{"formula": "AgBr3CsNa", "sg": "P21/m, no. 11", "xc": "r²SCAN", "r2SCAN gap without the coupling [eV]": 2.95}
{"formula": "P2S7Tl2Y", "sg": "C2/c, no. 15", "xc": "r²SCAN", "r2SCAN gap without the coupling [eV]": 2.48}
{"formula": "IO6PdRb", "sg": "P312, no. 149", "xc": "r²SCAN", "r2SCAN gap without the coupling [eV]": 2.05}
{"formula": "B7Li5O14Rb2", "sg": "Ama2, no. 40", "xc": "r²SCAN", "r2SCAN gap without the coupling [eV]": 4.99}
{"formula": "CaCe2Rb2S6", "sg": "C2/m, no. 12", "xc": "r²SCAN", "r2SCAN gap without the coupling [eV]": 1.51}
{"formula": "SbPoCl", "sg": "P3m1", "xc": "r²SCAN", "r2SCAN gap without the coupling [eV]": 0.67}
{"formula": "RbLiPbO2", "sg": "C2/m", "xc": "r²SCAN", "r2SCAN gap without the coupling [eV]": 2.70}
{"formula": "C9H21CuIN3", "sg": "P-1", "xc": "r²SCAN", "r2SCAN gap without the coupling [eV]": 3.07}
{"formula": "Ba3O6PtZn", "sg": "R-3c, no. 167", "xc": "r²SCAN", "r2SCAN gap without the coupling [eV]": 3.00}
{"formula": "CuSnTe3Y", "sg": "Pnma, no. 62", "xc": "r²SCAN", "r2SCAN gap without the coupling [eV]": 0.82}
{"formula": "C7H7LaN2O8", "sg": "P-1", "xc": "r²SCAN", "r2SCAN gap without the coupling [eV]": 3.15}
{"formula": "CuLa3O6", "sg": "P2/m, no. 10", "xc": "r²SCAN", "r2SCAN gap without the coupling [eV]": 1.13}
{"formula": "Rb4PoO4", "sg": "P-1", "xc": "r²SCAN", "r2SCAN gap without the coupling [eV]": 2.63}
{"formula": "Ca2K3O6Sb", "sg": "C2/m, no. 12", "xc": "r²SCAN", "r2SCAN gap without the coupling [eV]": 3.48}
{"formula": "Cl7RbSn2Tl2", "sg": "Imm2, no. 44", "xc": "r²SCAN", "r2SCAN gap without the coupling [eV]": 2.50}
{"formula": "CsF6SiTl", "sg": "P312, no. 149", "xc": "r²SCAN", "r2SCAN gap without the coupling [eV]": 4.98}